Simulation summary

When an O atom (bonded to H and O; donating an H bond to O) of intact adsorbed H2O2 on dried amorphous SiO2, with strained, exposed Si and 1.4 free OH per nm² (coverage 0.69 per nm²) is calculated with HSE06 ΔSCF on r2SCAN+rVV10 geometries (remark: not checked against measurements; one small patch, and a learned potential made the glass; the surface is metastable, as it has a lower form; less sure, as electrons probably drifted into a level that the hole pulls down), the BE(O 1s) − BE(O 1s of O bonded to H and O in gaseous H2O2) is -0.49 eV.
When an O atom (bonded to 3 Al at 1.78 to 1.86 Å; 5.3 Å from the defect's centre; 3.4 Å into the amorphous Al2O3 from the interface at the Ga face (0001) of Al0.25Ga0.75N) at an O vacancy (charge 0; 4.8 Å into the amorphous Al2O3 from the interface at the Ga face (0001) of Al0.25Ga0.75N) in a stack of Al2O3 on Al0.25Ga0.75N(0001) is calculated with r2SCAN ΔSCF on HSE06 geometries (remark: atoms' shifts narrowly missed their lab check; one small model of the interface; the glass has partly ordered; atoms move off their sites), the ΔEB(O 1s) referenced to the average line position inside the a-Al2O3 layer without the defect is -0.13 eV.
When a defect pair of substitutional Sn on the Hf site and substitutional Si on the Hf site in monoclinic HfO2 in P2_1/c (charge -2, atom: O with 1 Si at 1.66 Å, 1 Hf at 2.10 Å and 1 Sn at 2.42 Å, 1.7 Å from the defect) is calculated with PBEsol ΔSCF on r2SCAN geometries (remark: such values missed their lab check), the oxygen 1s core-electron binding energy minus its value at the same site in the defect-free lattice is -0.04 eV and the O 1s XPS chemical shift vs. the mean of all oxygen sites in the defect-free crystal is -0.27 eV.
When Hf on In's site next to a vacancy of Zn in InGaZnO4 in P2/m (Ga and Zn ordered in rows, charge -1, on the In site with 6 O at 2.17 to 2.23 Å, atom: O with 1 Hf at 1.99 Å and 2 In at 2.10 to 2.11 Å, 2.0 Å from the defect) is calculated with PBEsol ΔSCF on r2SCAN geometries (remark: such values missed their lab check), the oxygen 1s core-electron binding energy minus its value at the same site in the defect-free lattice is -0.85 eV and the O 1s XPS chemical shift vs. the mean of all oxygen sites in the defect-free crystal is -1.09 eV.
We ran PBEsol ΔSCF on r2SCAN geometries on an O atom (bonded to 2 Hf at 2.03 to 2.13 Å and 1 Ti at 2.08 Å; 2.8 Å from the defect's centre; 2.1 Å into the amorphous HfO2 from the electrode's outer plane) at an O vacancy (2.1 Å into the amorphous HfO2 from the electrode's outer plane) in a stack of amorphous HfO2 and amorphous SiO2 between TiN(001) electrodes with 1.7 more O per nm² (remark: atoms' shifts narrowly missed their lab check; one small model of the interface; includes a wider rearrangement of the stack; atoms move off their sites; the shift's zero is unsure by a few tenths of an eV) and found that its O 1s CLS vs. the mean BE 3–5.5 Å from the metal in defect-free a-HfO2 is -0.81 eV, its initial-state term of ΔEB(O 1s) relative to the mean EB at 3–5.5 Å from the metal in defect-free amorphous HfO2 is -0.47 eV and its final-state binding-energy shift ΔE_final of O 1s w.r.t. the site average in pristine a-HfO2 at a distance of 3 to 5.5 Å from the metal is -0.34 eV.
We ran HSE06 ΔSCF on an O atom (bonded to 2 Zr at 1.97 to 2.00 Å with an angle of 144°; 6.2 Å from the defect's centre; 5.1 Å into the amorphous ZrO2 from the interface) at an O vacancy (charge 0; 1.7 Å into the amorphous ZrO2 from the interface) in a stack of amorphous ZrO2/amorphous Al2O3 heterostructure (remark: atoms' shifts narrowly missed their lab check; one small model of the interface) and found that its change in the same atom's O 1s binding energy on introducing the defect is 0.00 eV.
We ran r2SCAN ΔSCF on an O atom (neighbours In at 2.08 Å (which has 4 O), In at 2.20 Å (5 O), In at 2.22 Å (5 O), In at 2.23 Å (5 O); 2.3 Å from the defect) at an O vacancy (charge 0; the missing O was bonded to 3 In; nearest metals In at 1.7 Å, In at 1.9 Å, In at 2.3 Å, In at 3.1 Å and Ga at 3.3 Å) in amorphous In-Ga-Zn oxide (In:Ga:Zn = 2:1:1) (remark: not checked against measurements; a learned potential made the glass) and found that its ΔEB(O 1s) with respect to the pristine-film O average is -0.10 eV.
When an O atom (neighbours Ga at 1.82 Å (which has 4 O), Ga at 1.83 Å (4 O), Zn at 2.11 Å (4 O)) in a-In–Ga–Zn–O with cation ratio In:Ga:Zn = 1:3:2 (quenched structure 2, no defects) is calculated with r2SCAN ΔSCF (remark: not checked against measurements; a learned potential made the glass), the ΔEB(O 1s) with respect to the pristine-film O average is -0.02 eV.
When an O atom (in C8H10O2Ru; bonded to C; one of 2 alike) of the adsorbed product of the step Ru(dmbd)(CO)3 → Ru(dmbd)(CO)2* + CO* (dmbd = 2,3-dimethylbutadiene) on bare Pt(111) (coverage 0.94 per nm²) is calculated with r2SCAN ΔSCF on r2SCAN+rVV10 geometries (remark: not checked against measurements; the program warned about the relaxation's electronic state; the product may have lower forms), the vacuum-referenced O 1s BE shift (WF of the adsorbate-free surface added) from O bound to C in Ru(DMBD)(CO)3 vapor is -2.35 eV, the initial-state part of the O 1s shift (relative to O bonded to C in gaseous Ru(dmbd)(CO)3, after adding the adsorbate-free surface's work function) is 0.08 eV and the final-state (screening) part of the O 1s shift (relative to O bonded to C in gaseous Ru(dmbd)(CO)3, after adding the adsorbate-free surface's work function) is -2.43 eV.
When an O atom (neighbours Ga at 1.88 Å (which has 4 O), Zn at 1.98 Å (4 O), Zn at 2.01 Å (5 O); 2.98 Å from the defect) at an O vacancy holding one H (charge +1; as H on metal; the missing O was bonded to 2 Ga and 1 Zn; nearest metals Ga at 1.7 Å, Zn at 1.8 Å, Ga at 3.0 Å, Zn at 3.5 Å and Zn at 3.5 Å) in amorphous Ga-Zn oxide (Ga:Zn = 1:5) is calculated with HSE06 ΔSCF on r2SCAN geometries (remark: not checked against measurements; a learned potential made the glass; includes a lasting rearrangement of the glass; without the cell's charged background, about 0.2 eV higher per unit of positive charge), the ΔEB(O 1s) with respect to the pristine-film O average is -0.53 eV.
When N on O's site next to N on O's site in anatase TiO2 in I41/amd (charge +2, atom: O with 3 Ti at 1.87 to 1.96 Å, 2.8 Å from the defect) is calculated with PBEsol ΔSCF on r2SCAN geometries (remark: such values missed their lab check), the O 1s binding energy shift with respect to the pristine bulk is 0.51 eV.
When an O atom (neighbours Ga at 1.96 Å (which has 5 O), In at 2.11 Å (6 O), In at 2.11 Å (6 O); 3.52 Å from the defect) at an O vacancy holding one H (charge -1; as H on metal; the missing O was bonded to 2 In and 1 Ga; nearest metals Ga at 1.5 Å, In at 2.0 Å, In at 2.4 Å, Ga at 3.0 Å and Ga at 3.4 Å) in amorphous InGaO_x (In/Ga = 1/2) is calculated with LAK ΔSCF on r2SCAN geometries (remark: not checked against measurements; a learned potential made the glass; metals trap two of the electrons, and in HSE06 such forms are almost never as stable as charge +1; without the cell's charged background, about 0.2 eV higher per unit of positive charge), the ΔEB(O 1s) with respect to the pristine-film O average is -1.13 eV.